Q: What does r²SCAN give for a single Ge impurity atom in glassy SiO2 with 1 OH group to 6 Si (in the +1 charge state, mean over the most stable site of each cell) (remark: this method missed its lab check; the glass is a bond-switching model)?
A: The NN distance around Ge is 2.12 Å.

Task: estimate the r²SCAN result for Ge on In's site at the In core of the perfect 60° dislocation in cubic InP [#216] (Burgers vector 1/2⟨110⟩, line along ⟨110⟩, glide plane (111), core structure: glide set, with a 5/7 ring and a single period, one defect per 16.7 Å of line).
Answer: nearest-neighbor distance of Ge in bulk, q = +1 2.38 Å and Löwdin charge of Ge in the bulk, charge state +1 0.35 e

Q: What does r²SCAN give for Ge on As's site at the As core of the 30° Shockley partial in cubic GaAs [#216] (Burgers vector 1/6⟨112⟩, line along ⟨110⟩, glide plane (111), core structure: glide set, with its core atoms paired along the line, one defect per 16.0 Å of line)?
A: The nearest-neighbor distance of Ge in bulk, q = -1 is 2.40 Å and the Löwdin charge of Ge in the bulk, charge state -1 is -0.16 e.

Q: What does r²SCAN give for a single Ge impurity atom in glassy SiOₓ with x = 1.5 (in the +1 charge state, mean over the most stable site of each cell) (remark: this method missed its lab check; the glass is a bond-switching model; charge or spin leaves the guest in some cells)?
A: The NN distance around Ge is 2.22 Å.